Simulation summary

We ran MACE-MPA-0 (machine-learned potential) on Zr substituting for Ge in a sheet of GeSe2 (1 in 12) (remark: doubtful) and found that its energy of substitution is -3.24 eV.
We ran optB88-vdW on a neutral S vacancy (site 3 of 6) in TaWMoS6 (Cm) (27-atom cell, from the pure elements) (remark: doubtful: it includes the strain energy of another functional's geometry) and found that its defect formation enthalpy ΔH_f is 3.28 eV.